Simulation summary

Formula	Symmetry	Case	Theory	Remark	Result
wurtzite AlN	P63mc	Cr on Al's site, charge -2, spin 5/2, about C3v symmetry, nucleus: Al with 4 N at 1.82 to 1.92 Å, 3.0 Å from the atom with the most spin, mean of 3 alike	DFT-HSE06	the isotropic part lacks core polarization	a_iso(²⁷Al) 1.72 MHz; axial part b of the aluminum-27 hyperfine interaction (A∥ = A_iso + 2b) 0.54 MHz
(2×1)-reconstructed Ge(100) surface with each dimer capped by one SH and one H and all SH on the same side of the row	-	band of the S-H stretch of weakly hydrogen-bonded SH bonded to Ge (one mode per cell) at the reacting site after the step S-H* + SiMe3(NMe2) → S-SiMe3* + HNMe2, 1.3 nm² surface cell	r2SCAN+rVV10	the product may have lower forms; rough for a hydrogen-bonded group	anharmonic vibrational frequency in the Morse approximation 2402 cm^-1
W2C	P-31m	Li migration by the interstitial mechanism	optB86b-vdW on r2SCAN geometries	not checked against measurements	Em in the (001) plane 1.79 eV; Em (3D) 2.02 eV; highest saddle-point energy along the Li diffusion path relative to bulk Li 4.41 eV
Al(C2H5)3 on Al-precovered (17.2 nm⁻²), Al-terminated Al3Ta(110)	-	supercell area of 1.4 nm²	optB88-vdW//rev-vdW-DF2	the same calculation in rev-vdW-DF2 missed its lab check on clean surfaces	adsorbate binding energy (negative = attractive) -1.07 eV
Ta(110) with 4.9×10¹⁴ Cl/cm² on its terrace	-	etch step *TaO + *Cl → TaOCl(g) (the Ta is an adatom, and takes Cl from the terrace), 1.23 nm² supercell	RPBE//r2SCAN+rVV10	not checked against measurements; a higher saddle may lie on the way; its electronic state is in doubt; other bonds change too; the open-shell product is less sure	overall activation energy with desorption included, taken as the largest climb from any state to a later one 4.06 eV
hexagonal lanthanum oxide	-	defect pair of an O monovacancy and La-site Hf, energetically preferred configuration in each charge state	DFT-r2SCAN	not checked against measurements	relaxation volume for q = +3, EF at the VBM -3.1 Å3; relaxation volume in charge state +3 with the Fermi level at the conduction band minimum -2.2 Å3; linear strain dependence of the formation energy under in-plane biaxial tension on (001), defect charge +3, Fermi level pinned at the valence band edge 237 meV/%; minimum ∂E_form/∂ε over orientations, uniaxial tension along [100] with lateral relaxation, charge state +3, Fermi level at Ev 45 meV/%; upper limit over orientations of the formation energy vs. tensile strain slope, uniaxial stress along [100], charge +3, Fermi energy at the valence band edge 47 meV/%
(Sr, Hf) co-substituted perovskite CaTiO3 (1 Sr on Ca sites and 1 Hf on Ti sites per 8 formula units)	-	single stress-free SQS cell, P1	r2SCAN+rVV10	not checked against measurements	mean calcium–ligand distance 2.477 Å; shortest Ca bond length 2.305 Å; CN_eff(Ca) 7.6; maximum atomic displacement of Ca relative to its ideal position 0.30 Å; mean strontium–ligand distance 2.603 Å; shortest Sr bond length 2.419 Å
oxalic acid cleavage of the Hf-O bond in Hf(OH)3-OHf(OH)3, a cluster model of HfO2, in aqueous solution	-	3 additional explicit H₂O, etchant at 1 mol L⁻¹, path starting with binding of the new group at the metal center	LC-ωPBE-D3(BJ)/SMD//B3LYP-D4	this method missed its lab check; the metal has fewer neighbors than in many solids, so may react far more easily than its film; the metal may hold too few waters; ωB97M-V's barriers on metals are below measured ones; forms with a further bridge, which can be much lower, were left out	ΔG‡(25 °C, largest rise from reactants or any earlier minimum, incl. off-path) 54.0 kJ mol⁻¹; log10 of the Eyring rate constant per bond (s⁻¹) at 25 °C and 1 M etchant 3.3